Simulation summary

a-Al2O3 with a NiRh metal gate by r2SCAN meta-GGA (remark: a learned potential made the glass; this method failed a lab check: effective work function on HfO₂) -> metal gate effective work function 4.53 eV
a-ZrO2 with a LuSn metal gate by r2SCAN meta-GGA (remark: a learned potential made the glass; this method failed a lab check: effective work function on HfO₂) -> metal gate effective work function 3.59 eV
a-ZrO2 with a GaMo metal gate by r2SCAN meta-GGA (remark: a learned potential made the glass; this method failed a lab check: effective work function on HfO₂) -> metal gate effective work function 3.96 eV
a-SiO2 with an InMo metal gate by r2SCAN meta-GGA (remark: a learned potential made the glass) -> metal gate effective work function 4.24 eV, Φm,vac (separated metal slab) 4.22 eV, work of adhesion Wad for rigid separation 0.077 J m-2
a-HfO2 with a Pt3W metal gate by r2SCAN meta-GGA (remark: a learned potential made the glass; this method failed a lab check: effective work function on HfO₂) -> metal gate effective work function 4.61 eV
a-HfO2 with a Be3Zr metal gate by r2SCAN meta-GGA (remark: a learned potential made the glass; this method failed a lab check: effective work function on HfO₂) -> metal gate effective work function 3.60 eV
a-SiO2 with a Pd3Pt metal gate by r2SCAN meta-GGA (remark: a learned potential made the glass) -> metal gate effective work function 4.79 eV, Φm,vac (separated metal slab) 4.95 eV, work of adhesion Wad for rigid separation 0.402 J m-2
OsPt on amorphous SiO2 by r2SCAN meta-GGA (remark: a learned potential made the glass) -> metal gate effective work function 4.72 eV, Φm,vac (separated metal slab) 5.15 eV, work of adhesion Wad for rigid separation 0.303 J m-2
CuNi on amorphous SiO2 by r2SCAN meta-GGA (remark: a learned potential made the glass) -> metal gate effective work function 4.18 eV, Φm,vac (separated metal slab) 4.53 eV, work of adhesion Wad for rigid separation 0.467 J m-2
a-HfO2 with a Bi3Y metal gate by r2SCAN meta-GGA (remark: a learned potential made the glass; this method failed a lab check: effective work function on HfO₂) -> metal gate effective work function 3.74 eV
W3Ru on amorphous ZrO2 by r2SCAN meta-GGA (remark: a learned potential made the glass; this method failed a lab check: effective work function on HfO₂) -> metal gate effective work function 4.13 eV
a-ZrO2 with a Ru3Tc metal gate by r2SCAN meta-GGA (remark: a learned potential made the glass; this method failed a lab check: effective work function on HfO₂) -> metal gate effective work function 4.37 eV
Sc3Mg on amorphous Al2O3 by r2SCAN meta-GGA (remark: a learned potential made the glass; this method failed a lab check: effective work function on HfO₂) -> metal gate effective work function 3.40 eV
BiIn on amorphous SiO2 by r2SCAN meta-GGA (remark: a learned potential made the glass) -> metal gate effective work function 4.07 eV, Φm,vac (separated metal slab) 4.05 eV, work of adhesion Wad for rigid separation 0.114 J m-2
PbTi on amorphous ZrO2 by r2SCAN meta-GGA (remark: a learned potential made the glass; this method failed a lab check: effective work function on HfO₂) -> metal gate effective work function 3.89 eV
a-HfO2 with a CoZn metal gate by r2SCAN meta-GGA (remark: a learned potential made the glass; this method failed a lab check: effective work function on HfO₂) -> metal gate effective work function 3.82 eV
CdNi on amorphous Al2O3 by r2SCAN meta-GGA (remark: a learned potential made the glass; this method failed a lab check: effective work function on HfO₂) -> metal gate effective work function 3.88 eV
a-HfSiO4 with an Ir3Co metal gate by r2SCAN meta-GGA (remark: a learned potential made the glass; this method failed a lab check: effective work function on HfO₂) -> metal gate effective work function 5.13 eV
a-HfO2 with a LaTa metal gate by r2SCAN meta-GGA (remark: a learned potential made the glass; this method failed a lab check: effective work function on HfO₂) -> metal gate effective work function 3.32 eV
BiSr on amorphous HfO2 by r2SCAN meta-GGA (remark: a learned potential made the glass; this method failed a lab check: effective work function on HfO₂) -> metal gate effective work function 3.57 eV
a-ZrO2 with a Ru3Ir metal gate by r2SCAN meta-GGA (remark: a learned potential made the glass; this method failed a lab check: effective work function on HfO₂) -> metal gate effective work function 4.59 eV
a-HfO2 with an Ir3Sc metal gate by r2SCAN meta-GGA (remark: a learned potential made the glass; this method failed a lab check: effective work function on HfO₂) -> metal gate effective work function 4.14 eV
a-Al2O3 with a CoSr metal gate by r2SCAN meta-GGA (remark: a learned potential made the glass; this method failed a lab check: effective work function on HfO₂) -> metal gate effective work function 3.26 eV
a-Al2O3 with a MgSc metal gate by r2SCAN meta-GGA (remark: a learned potential made the glass; this method failed a lab check: effective work function on HfO₂) -> metal gate effective work function 3.38 eV